Calculated properties

An In-for-Pd substitution (In$_\text{Pd}$) (next to 4 Ag, 2 Nb and 6 Pd) in tetragonal NbPd$_{5}$Ag$_{2}$ (space group I4/mmm) (1 in every 20 substituted) was studied in HSE06 (remark: doubtful: it includes the strain energy of another functional's geometry), where its ΔE$_{sub}$ equals -0.17 eV.
A vanadium-for-Fe substitution in tetragonal FePt$_{3}$ (space group P4/mmm) (1 in every 8 substituted) was studied in r²SCAN (remark: doubtful), where its ΔE$_{sub}$ equals -1.00 eV.
Iridium-site copper (14-fold site) in tetragonal Mg2Ir5ZnB2 (magnesium iridium zinc boride) (space group P4/mbm, #127) (1-in-20 replacement) was studied in PBEsol (remark: doubtful), where its ΔE$_{sub}$ equals 0.44 eV.
Within HSE06, Br substituting for S in tolovkite (IrSbS) (space group P213) (1 in 8) (remark: doubtful: it includes the strain energy of another functional's geometry) is found to have a ΔE$_{sub}$ of 2.45 eV.
Sb substituting for Te (site 3 of 5) in triclinic IrTe2 (space group P-1) (1 in 30) was studied in r²SCAN+SOC (remark: doubtful: it includes the strain energy of another functional's geometry), where its ΔE$_{sub}$ equals 0.24 eV.
Within r²SCAN+rVV10, a Co-for-Zr substitution (Co$_\text{Zr}$) in monoclinic zirconium trisulfide (space group P2$_{1}$/m) (1 in every 8 substituted) is found to have a ΔE$_{sub}$ of 6.25 eV.
A Sb-for-S substitution (Sb$_\text{S}$) (site 3 of 3) in orthorhombic Cu$_{2}$HgSiS$_{4}$ (space group Pmn2$_{1}$) (1 in every 16 substituted) was studied in PBEsol, where its ΔE$_{sub}$ equals 2.09 eV.
A N-for-O substitution (N$_\text{O}$) (site 2 of 3) in orthorhombic Y$_{4}$S$_{3}$O$_{4}$ (space group Amm2) (1 in every 12 substituted) was studied in LDA (remark: doubtful: it includes the strain energy of another functional's geometry), where its ΔE$_{sub}$ equals 5.58 eV.